Simulation summary

## Ca₂N₃V [C2/c, #15]
r2SCAN results
mean Bader basin volume V_Bader of Ca: 12.6 Å3
mean Bader basin volume V_Bader of V: 7.8 Å3
mean Bader basin volume V_Bader of N: 17.0 Å3

## F₆HgK₂Pd [P2₁/c, #14]
r2SCAN results
mean Bader basin volume V_Bader of K: 19.7 Å3
mean Bader basin volume V_Bader of Hg: 20.2 Å3
mean Bader basin volume V_Bader of Pd: 21.3 Å3
mean Bader basin volume V_Bader of F: 15.5 Å3

## B1 GdN
r2SCAN results
mean Bader basin volume V_Bader of Gd: 15.2 Å3
mean Bader basin volume V_Bader of N: 15.6 Å3

## HfIr₂Si₂ [I4/mmm, #139]
r2SCAN results
mean Bader basin volume V_Bader of Hf: 13.9 Å3
mean Bader basin volume V_Bader of Ir: 20.4 Å3
mean Bader basin volume V_Bader of Si: 10.9 Å3

## Rh₄Sb₃Sn [Pm, #6]
r2SCAN results
mean Bader basin volume V_Bader of Rh: 17.9 Å3
mean Bader basin volume V_Bader of Sn: 18.0 Å3
mean Bader basin volume V_Bader of Sb: 19.5 Å3

## TaRuCu2 [I4/mmm]
r2SCAN results
mean Bader basin volume V_Bader of Ta: 13.1 Å3
mean Bader basin volume V_Bader of Ru: 16.7 Å3
mean Bader basin volume V_Bader of Cu: 12.2 Å3

## LaPt2Al3 [P6/mmm]
r2SCAN results
mean Bader basin volume V_Bader of La: 21.3 Å3
mean Bader basin volume V_Bader of Pt: 29.1 Å3
mean Bader basin volume V_Bader of Al: 10.7 Å3

## La₃ScTe₆Y₂ [C2/m, #12]
r2SCAN+rVV10 results
mean Bader basin volume V_Bader of La: 24.9 Å3
mean Bader basin volume V_Bader of Y: 17.1 Å3
mean Bader basin volume V_Bader of Sc: 13.1 Å3
mean Bader basin volume V_Bader of Te: 40.8 Å3

## AlNi₂SbZr₂ [I-42d, #122]
r2SCAN results
mean Bader basin volume V_Bader of Zr: 15.0 Å3
mean Bader basin volume V_Bader of Ni: 20.6 Å3
mean Bader basin volume V_Bader of Al: 12.1 Å3
mean Bader basin volume V_Bader of Sb: 25.9 Å3

## Nb₃Rh₆Zr [P2₁/m, #11]
r2SCAN results
mean Bader basin volume V_Bader of Zr: 12.5 Å3
mean Bader basin volume V_Bader of Nb: 13.2 Å3
mean Bader basin volume V_Bader of Rh: 17.2 Å3

## Ba₂(H₂PO₃)₂(C₂O₄) [C2/c, #15]
r2SCAN+rVV10 results
mean Bader basin volume V_Bader of Ba: 23.7 Å3
mean Bader basin volume V_Bader of H: 4.8 Å3
mean Bader basin volume V_Bader of C: 5.0 Å3
mean Bader basin volume V_Bader of P: 3.6 Å3
mean Bader basin volume V_Bader of O: 16.0 Å3

## Mg₅Pt₃ [C2/m, #12]
r2SCAN results
mean Bader basin volume V_Bader of Mg: 6.1 Å3
mean Bader basin volume V_Bader of Pt: 36.6 Å3

## Fe₃GeHf₂ [P6₃/mmc, #194]
r2SCAN results
mean Bader basin volume V_Bader of Hf: 14.2 Å3
mean Bader basin volume V_Bader of Fe: 14.0 Å3
mean Bader basin volume V_Bader of Ge: 17.2 Å3

## CaCe₃Rb₃Se₈ [R-3m, #166]
r2SCAN+rVV10 results
mean Bader basin volume V_Bader of Rb: 29.6 Å3
mean Bader basin volume V_Bader of Ca: 14.1 Å3
mean Bader basin volume V_Bader of Ce: 20.1 Å3
mean Bader basin volume V_Bader of Se: 40.3 Å3

## CeFe₂O₉Sr₃ [P-3m1, #164]
r2SCAN+U results
mean Bader basin volume V_Bader of Sr: 16.6 Å3
mean Bader basin volume V_Bader of Ce: 14.5 Å3
mean Bader basin volume V_Bader of Fe: 6.8 Å3
mean Bader basin volume V_Bader of O: 13.2 Å3

## Cr₂O₇Sr₂ [P-1, #2]
r2SCAN+U results
mean Bader basin volume V_Bader of Sr: 16.8 Å3
mean Bader basin volume V_Bader of Cr: 7.7 Å3
mean Bader basin volume V_Bader of O: 15.6 Å3